Computed values

r2SCAN predicts that Y6WO12 in #148 (uniaxial [0001] strain of -2.4%) has a strain energy of 5.757 meV atom⁻¹ and a longitudinal stress in uniaxial tension (+) or compression (−) of -5.785 GPa.
PBEsol predicts that TiRuFeGe in #216 (uniaxial [001] strain of +3%) has a strain energy of 10.64 meV atom⁻¹ and a longitudinal stress in uniaxial tension (+) or compression (−) of 8.672 GPa.